- Pt3Cd (P4/mmm): PBEsol C13 187.4 GPa, C33 292.3 GPa, C44 72.73 GPa, intraband plasma frequency ω_p (isotropic average) 6.107 eV, Drude plasma frequency for light polarized in the basal plane 6.916 eV, Drude plasma frequency for light polarized along c 4.026 eV
- KNaCdTe2 (I-4m2): LDA C13 15.73 GPa, C33 53.09 GPa, C44 3.22 GPa, ν_VRH 0.362
- LiMgSb (P63mc): PBEsol C13 16.63 GPa, C33 42.47 GPa, C44 15.16 GPa, ν_VRH 0.285, longitudinal wave speed c_L in a polycrystal 3.950 km/s, transverse acoustic velocity v_T in polycrystalline form 2.166 km/s
- Sc2SnC (R-3m): PBEsol C13 43.24 GPa, C33 193.4 GPa, C44 53.21 GPa, intraband plasma frequency ω_p (isotropic average) 4.686 eV, direction-averaged resistivity scaling figure of merit (ρ_0λ) 16.44 10⁻¹⁶ Ω m², basal-plane ρλ 12.47 10⁻¹⁶ Ω m²
- K3ClI2 (P-3m1): PBEsol C13 10.90 GPa, C33 19.67 GPa, C44 11.08 GPa, ν_VRH 0.280, longitudinal wave speed c_L in a polycrystal 2.825 km/s, transverse acoustic velocity v_T in polycrystalline form 1.561 km/s
- HfTiCu (I4mm): PBEsol C13 109.4 GPa, C33 178.1 GPa, C44 79.12 GPa, ν_VRH 0.306, longitudinal wave speed c_L in a polycrystal 4.662 km/s, transverse acoustic velocity v_T in polycrystalline form 2.465 km/s
- CaPtBr6 (R-3): PBEsol C13 22.17 GPa, C33 48.53 GPa, C44 15.23 GPa, ν_VRH 0.309, longitudinal wave speed c_L in a polycrystal 2.849 km/s, transverse acoustic velocity v_T in polycrystalline form 1.497 km/s
- BeAg2SnS4 (I-4): PBEsol C13 60.61 GPa, C33 83.85 GPa, C44 25.85 GPa, ν_VRH 0.362, longitudinal wave speed c_L in a polycrystal 4.570 km/s, transverse acoustic velocity v_T in polycrystalline form 2.126 km/s
- FrAu3S2 (P-3m1): PBEsol C13 9.22 GPa, C33 10.74 GPa, C44 7.92 GPa, ν_VRH 0.303, longitudinal wave speed c_L in a polycrystal 1.517 km/s, transverse acoustic velocity v_T in polycrystalline form 0.806 km/s
- Ca2SrO3 (P-3m1): r²SCAN C13 61.80 GPa, C33 202.7 GPa, C44 76.39 GPa, ν_VRH 0.226, longitudinal wave speed c_L in a polycrystal 7.151 km/s, transverse acoustic velocity v_T in polycrystalline form 4.256 km/s
- HfMoGe2 (R-3m): PBEsol C13 131.2 GPa, C33 182.5 GPa, C44 110.7 GPa, intraband plasma frequency ω_p (isotropic average) 3.232 eV, Drude plasma frequency for light polarized in the basal plane 3.547 eV, Drude plasma frequency for light polarized along c 2.488 eV
- ordered Sr0.8Ca0.2S (I4/mmm): HSE06 C13 20.53 GPa, C33 117.6 GPa, C44 28.73 GPa, ν_VRH 0.226, longitudinal wave speed c_L in a polycrystal 5.399 km/s, transverse acoustic velocity v_T in polycrystalline form 3.213 km/s
- ScIn3GaN5 (R3m): PBEsol C13 88.49 GPa, C33 265.2 GPa, C44 42.21 GPa, ν_VRH 0.335, longitudinal wave speed c_L in a polycrystal 5.952 km/s, transverse acoustic velocity v_T in polycrystalline form 2.967 km/s
- Mo2IrRh (P4/mmm): PBEsol C13 218.3 GPa, C33 535.5 GPa, C44 223.1 GPa, ν_VRH 0.263, longitudinal wave speed c_L in a polycrystal 6.305 km/s, transverse acoustic velocity v_T in polycrystalline form 3.574 km/s
- MgZnHg2S4 (I-42m): HISS C13 59.20 GPa, C33 83.15 GPa, C44 33.05 GPa, ν_VRH 0.349, longitudinal wave speed c_L in a polycrystal 4.215 km/s, transverse acoustic velocity v_T in polycrystalline form 2.032 km/s
- SrYNO (P4/mmm): PBEsol C13 58.67 GPa, C33 221.8 GPa, C44 81.64 GPa, ν_VRH 0.215, longitudinal wave speed c_L in a polycrystal 6.711 km/s, transverse acoustic velocity v_T in polycrystalline form 4.043 km/s
- LuInS2 (R3m): PBEsol C13 28.58 GPa, C33 104.4 GPa, C44 20.48 GPa, ν_VRH 0.273, longitudinal wave speed c_L in a polycrystal 3.645 km/s, transverse acoustic velocity v_T in polycrystalline form 2.037 km/s
- LiIrTe2 (R-3m): HSE06 C13 23.95 GPa, C33 45.29 GPa, C44 10.30 GPa, ν_VRH 0.300, longitudinal wave speed c_L in a polycrystal 3.077 km/s, transverse acoustic velocity v_T in polycrystalline form 1.645 km/s
- Ga3Al4P6As (R3m): PBEsol C13 43.00 GPa, C33 165.2 GPa, C44 41.60 GPa, ν_VRH 0.262, empirically predicted hardness H_V 7.147 GPa, longitudinal wave speed c_L in a polycrystal 6.654 km/s
- Ba3OS2 (P-3m1): PBEsol C13 37.94 GPa, C33 83.22 GPa, C44 34.68 GPa, ν_VRH 0.306, longitudinal wave speed c_L in a polycrystal 4.120 km/s, transverse acoustic velocity v_T in polycrystalline form 2.177 km/s
- BaCdO2 (R-3m): PBEsol C13 72.35 GPa, C33 150.6 GPa, C44 33.33 GPa, ν_VRH 0.423, longitudinal wave speed c_L in a polycrystal 4.116 km/s, transverse acoustic velocity v_T in polycrystalline form 1.500 km/s
- NaYSSe (R3m): PBEsol C13 23.95 GPa, C33 63.24 GPa, C44 24.85 GPa, ν_VRH 0.234, longitudinal wave speed c_L in a polycrystal 4.603 km/s, transverse acoustic velocity v_T in polycrystalline form 2.711 km/s
- BiSeO (I4/mmm): PBEsol+D3 C13 47.89 GPa, C33 123.5 GPa, C44 1.78 GPa, ν_VRH 0.407
- Ti2WCu (P4/mmm): r²SCAN C13 112.7 GPa, C33 217.5 GPa, C44 60.83 GPa, ν_VRH 0.343, longitudinal wave speed c_L in a polycrystal 5.007 km/s, transverse acoustic velocity v_T in polycrystalline form 2.449 km/s